- Tl2ZrBr6 in R-3, sheet, 3 layers: hybrid DFT (HSE06) calculated direct band gap 3.700 eV
- SrPtGa in P-6m2, (11-20) surface, 8.6 Å film: hybrid DFT (HSE06) (remark: doubtful) N(E) within ~0.2 eV of EF 0.386 states/eV per atom
- USi3 in Pm-3m: hybrid DFT (HSE06) N(E) within ~0.4 eV of EF 0.541 states/eV per atom
- VW2GeSi5 in I4mm, neutral Ge-on-Si antisite (site 3 of 5), 36-atom cell: DFT (r2SCAN) average outward displacement of the defect's nearest neighbors 0.024 Å, greatest distance moved by any host atom 0.028 Å
- ZrMnFeP2 in I-4m2, Hf substituting for Zr, 1 in 5: TM (remark: doubtful: it includes the strain energy of another functional's geometry) substitution energy E_sub 0.26 eV
- BaSiO3 in P212121, Cr substituting for Si, 1 in 8: DFT (r2SCAN) (remark: doubtful: two programs disagree under PBEsol) largest atomic spin magnetic moment 1.577 μ_B
- Li3SbNi2O6 in C2/m, neutral Li-on-Ni antisite defect (LiNi), 36-atom supercell: r2SCAN0 (remark: doubtful) calculated max. energy gap near EF 2.781 eV
- LiMgInO3 in Imm2, N replacing O (NO) (site 3 of 3), site fraction 1/15: B3PW91 calculated max. energy gap near EF 2.708 eV, calculated electronic gap between occupied and empty levels 2.708 eV, cell spin magnetic moment 1 μ_B, largest atomic spin magnetic moment 0.562 μ_B
- (100) PtZn3 surface in I4/mmm, d_slab = 9.3 Å: DFT (r2SCAN) electron work function 4.50 eV
- (100) Zn2GaPN4 surface in I-4, d_slab = 8.9 Å: DFT (r2SCAN) E_vac − E_VBM 6.31 eV
- (010) Ag2CdGeSe3Te surface in Cm, d_slab = 12.6 Å: HISS electron affinity (EA) 4.44 eV
- MnNi7 in Fm-3m, Fe replacing Mn (FeMn), site fraction 1/4: optPBE-vdW (remark: doubtful: it includes the strain energy of another functional's geometry) substitution energy E_sub 0.13 eV
- Cs3MnCl5 in I4/mcm: hybrid DFT (HSE06) calculated max. energy gap near EF 5.554 eV, calculated electronic gap between occupied and empty levels 5.554 eV, largest atomic spin magnetic moment 4.452 μ_B
- TiNbMo6 in P4/mmm, neutral Ti vacancy (VTi), 32-atom supercell: DFT (r2SCAN) N(E) within ~0.4 eV of EF 0.708 states/eV per atom
- Co2ZrSi2 in I4/mmm, Mn substituting for Si, 1 in 10: DFT (r2SCAN) N(E) within ~0.4 eV of EF 0.534 states/eV per atom, spin polarization ratio near the Fermi energy 5.85 %, cell spin magnetic moment 3.836 μ_B, largest atomic spin magnetic moment 3.058 μ_B
- (100) Ca3Ag2F8 surface in P2/m, d_slab = 13.3 Å: HSE03+SOC E_vac − E_VBM 6.57 eV
- VSnS2Se2 in Pm, atomically thin sheet, 2 monolayers: r2SCAN+D3(BJ) calculated band-gap energy 0.00 eV
- delafossite PtCoO2, Au replacing Pt (AuPt), site fraction 1/7: DFT (PBEsol) substitution energy E_sub 0.87 eV
- Mn2TiSe4 in Cm, (010) surface, 7.0 Å film: DFT (r2SCAN) largest atomic spin magnetic moment 4.519 μ_B
- Pb2CdSeTe2 in P-3m1, As replacing Te (AsTe), site fraction 1/8: hybrid DFT (HSE06) (remark: doubtful: a hybrid seldom loses a moment, so this one has probably kept a false state from its start) calculated max. energy gap near EF 0.427 eV, calculated electronic gap between occupied and empty levels 0.000 eV, cell spin magnetic moment 0.000 μ_B, largest atomic spin magnetic moment 0.000 μ_B
- TiAuCu2 in Fm-3m: OFR2 calculated band-gap energy 0.00 eV
- Ni3Cu4 in I4/mmm, neutral Ni-on-Cu antisite defect (NiCu) (site 1 of 2), 35-atom supercell: DFT (PBEsol) (remark: doubtful) cell spin magnetic moment 4.652 μ_B
- V14MoIr in P4/mmm, neutral vanadium vacancy (Vac_V) (site 5 of 5), 32-atom cell, μi = μi(pure element): SOGGA (remark: doubtful: it includes the strain energy of another functional's geometry) formation energy E_f 3.35 eV
- Ca2IrCuN in P4/mmm, Sb replacing Ir (SbIr), site fraction 1/6: DFT (PBEsol) N(E) within ~0.4 eV of EF 0.340 states/eV per atom
- Ge2PtSe2Te2 in C2/m, sheet, 3 layers: TASK electron affinity (EA) 4.53 eV
- CuSbSe in P2_13, Mn replacing Cu (MnCu), with 12.5% manganese: DFT (r2SCAN) N(E) within ~0.4 eV of EF 0.438 states/eV per atom, spin polarization ratio near the Fermi energy -12.00 %, cell spin magnetic moment 2.705 μ_B, largest atomic spin magnetic moment 3.634 μ_B
- K2VBr6 in Fm-3m: DFT (PBEsol) magnetization M 0.11 μB/atom
- Hf4NbC2N3 in C2/m, neutral N vacancy (VN) (next to 6 Hf), 30-atom supercell: optB88-vdW N(E) within ~0.4 eV of EF 0.293 states/eV per atom
- (100) YTaGe surface in P4/nmm, d_slab = 6.0 Å: DFT (PBEsol) electron work function 3.77 eV
- Zr2Zn3Al3 in Pmmm, Hf substituting for Zr, 1 in 8: hybrid DFT (HSE06) N(E) within ~0.4 eV of EF 0.241 states/eV per atom
- (110) PdNiZnIn surface in F-43m, d_slab = 10.9 Å: DFT (LDA) (remark: doubtful: it includes the strain energy of another functional's geometry) γ_surf 1.37 J m⁻²
- Ti4CuBi2 in I4/mcm: PET-MAD-S 1.6 (machine-learned potential) lowest zone-centre optic mode frequency (negative when imaginary) 61.52 cm-1